Simulation summary

- orthorhombic TiHfPb2O6 (space group Pmm2, orthorhombic): r²SCAN lowest optical phonon at the zone centre (negative if imaginary) -28.60 cm⁻¹
- high quartz (SiO2), -3% equibiaxial strain in (0001), other strain components zero: GGA-PBEsol computed band gap 5.69 eV [experiment: unstrained SiO2 (hexagonal, P3121): band gap = 8.9 eV (direct)]
- tetragonal TiZrPb2O6 (space group I4mm, tetragonal): r²SCAN computed band gap 2.62 eV
- monoclinic In4AsPSb2 (space group Pm, monoclinic): PET-MAD-S 1.6 (machine-learned potential) volume 30.7 Å³ per atom